Simulation summary

Zn4SSeTe2 (Amm2), neutral Zn vacancy (next to 2 S and 2 Te), 32-atom cell by DFT-PBE → average outward movement of the atoms coordinating the defect site -0.040 angstrom, maximum host-atom displacement 0.211 angstrom